Computed values

Compound & Space group & System & Functional & Remark & Result \\
\hline
amorphous In-Ga mixed oxide with a molar In-to-Ga ratio of 1:2 & - & O atom (bonded to 2 In and 1 Ga; 3.38 Å from the defect) at interstitial H (charge +1; as a hydroxyl; nearest metals Ga at 2.5 Å, In at 2.6 Å, Ga at 2.6 Å, In at 2.7 Å and In at 2.9 Å) & HSE06 on r²SCAN geometries & such values missed their lab check; a learned potential made the glass & ¹⁷O quadrupolar coupling constant C_Q 4.64 MHz \\
Ge dangling bond (backed by two Si and one Ge) with added SH near the interface of SiO2 on relaxed Si0.5Ge0.5(001) & - & within Si$_{0.5}$Ge$_{0.5}$, 0.9 Å from interface no. 1 & HISS & one site in one model; shallow levels aren't counted; a lower structure may be missing & lowest-energy charge state over the entire Si$_{0.5}$Ge$_{0.5}$ bandgap 0.00 e \\
β-Ga$_{2}$O$_{3}$ & No. 12 & complex of a carbon dopant on an oxygen site and a hydrogen interstitial defect ($\mathrm{C_{O}}$–$\mathrm{H_{i}}$), 3-fold Ga-coordinated O site, mean distance 1.91 Å, total magnetic moment 0 μB for q = +1 and 1 μB for q = 0, metastable configuration for q = +1 & DD-r²SCAN & a lower electronic state was found; one charge is never the lowest (negative U); one vibration describes it poorly; from an extrapolated curve; such values missed their lab check & S (q = 0, from the q = +1 geometry) 67 \\
amorphous Ga-Zn mixed oxide with a molar Ga-to-Zn ratio of 5:1 & - & Ga atom (bonded to 5 O; to 4 O without the defect; 2.43 Å from the defect) at interstitial H (charge -1; as a hydroxyl; nearest metals Ga at 2.4 Å, Ga at 2.5 Å, Ga at 2.9 Å, Ga at 3.0 Å and Ga at 3.2 Å) & HSE06 on r²SCAN geometries & such values missed their lab check; a learned potential made the glass; metals trap two of the electrons; includes a lasting rearrangement of the glass & ⁷¹Ga quadrupole coupling constant (C_Q) -10.7 MHz \\
Ti$_{3}$AlC(001)–amorphous HfO$_{2}$–Ti$_{3}$AlC(001) junction & - & added O atom (bonded to 1 Al at 1.82 Å and 2 Hf at 2.00 to 2.13 Å; 1.8 Å into the amorphous HfO2 from the electrode's outer plane) at interstitial O (1.8 Å into the amorphous HfO2 from the electrode's outer plane) in a stack & r²SCAN & one small model of the interface; the stack's own moments are left out & Bader charge on O in the ground state -1.53 e; number of extra electrons on the core-ionised atom in bands within approximately 1 eV of the Fermi level 0.00 \\
hydroxylated α-cristobalite SiO$_{2}$(101) (single silanols, 4.9 OH/nm²) & - & Al atom (bonded to 2 C and Cl, and to O of the surface) of intact adsorbed [AlMe2Cl]2, at a coverage of 0.61/nm² & PBEsol ΔSCF on r²SCAN+rVV10 geometries & not checked against measurements; partly dissociated, with a bond stretched by over 18% & core-level Al 2p3/2 binding-energy shift (relative to Al bonded to 2 C and 2 Cl in gaseous [AlMe2Cl]2) -0.61 eV \\
a bilayer of ZrSSe (S-Zr-Se from the bottom) on ZrSSe (Se-Zr-S from the bottom) in AcB CbA stacking & - & sites lettered from the bottom, anions in capitals & rev-vdW-DF2 & not checked against measurements; sensitive to the choice of valence shells & van der Waals gap (distance between facing atomic planes) 3.064 Å \\
wurtzite AlN & No. 186 & complex of a zirconium dopant on an aluminum site and a hydrogen interstitial defect ($\mathrm{Zr_{Al}}$–$\mathrm{H_{i}}$), charge 0, Cs symmetry, local vibrational mode: the 2nd highest of 3 & r²SCAN & - & change in harmonic wavenumber upon deuteration at the defect's H site -404.7 cm⁻¹; harmonic isotopic frequency ratio ω_H/ω$_{D}$ (D substituted for the H atom of the defect) 1.383 \\
4H-SiC & - & rhodium interstitial defect ($\mathrm{Rh_{i}}$), 4H polytype, charge 0, spin 1/2, about C1 symmetry, nucleus: C with 4 Si at 1.86 to 1.89 Å, 2.74 Å from the atom with the most spin & r²SCAN on HSE06 geometries & - & Voronoi atomic spin population ρ 0.025 electrons \\
vitreous La$_{2}$O$_{3}$ & - & reaction La-O + HCl → La-Cl + H-O of one molecule with one La-O bond, at one 2.82 Å bond picked as typical, with the attacked La bonded to 6 O, and the leaving O to 5 La at angles of 81°, 85°, 93° and 175° to the bond & r²SCAN+rVV10 & a learned potential made the glass; other bonds change too; the molecule falls apart with no barrier; the attacked bond doesn't fully break & change in zero-point energy on reaction (from the free molecule and the empty glass) 0.13 eV \\
FeSi2 & P4/mmm & antisite disorder, long-range order parameter 0.74, where 1 is ordered and 0 random, begun with parallel moments & LDA on PBEsol geometries & not fully relaxed & mean absolute local magnetic moment 0.03 Bohr magnetons; maximum absolute atomic magnetic moment 1.40 Bohr magnetons \\
BiSbTe3 & P2/m & As on Te's site, an ordered alloy, on the 2n site with 1 Sb + 2 Bi neighbours at a mean 3.04 Å & HSE & - & d$_{min}$(As–Sb), q = -1 2.73 Å; Δr(As) from the lattice site, q = -1 0.04 Å \\
amorphous multicomponent oxide with In, Ga and Zn cations in a mole ratio of 1:2:1 & - & In atom (bonded to 6 O at 2.18 to 2.28 Å), pristine, quenched model 6 & LAK on r²SCAN geometries & such values missed their lab check, which had only other elements; a learned potential made the glass & C_Q(¹¹⁵In) 148 MHz \\
Al & No. 225 & Mn_Al–F_Al pair (with F off-center), supercell with 108 lattice sites & RPBE on rescaled r²SCAN geometries & the same calculation in r2SCAN missed its lab check on indium's pairs in Cu and Ag; may include binding to the vacancy beside F; may not be converged with the k-mesh & binding energy of the lowest-energy configuration found (positive = attractive) 0.061 eV \\
amorphous In-Ga oxide (In:Ga = 1:1) & - & Ga atom (bonded to 5 O; 2.59 Å from the defect) at interstitial H (charge -1; as a hydroxyl; nearest metals Ga at 2.4 Å, Ga at 2.6 Å, Ga at 2.6 Å, In at 2.7 Å and In at 3.4 Å) & HSE06 on r²SCAN geometries & such values missed their lab check; a learned potential made the glass; metals trap two of the electrons, and in HSE06 such forms are almost never as stable as charge +1 & ⁷¹Ga quadrupole coupling constant (C_Q) 14.7 MHz \\
w-InN & - & argon interstitial defect ($\mathrm{Ar_{i}}$) & DD-RSH-CAM & - & d$_{min}$(Ar–In), q = 0 2.51 Å \\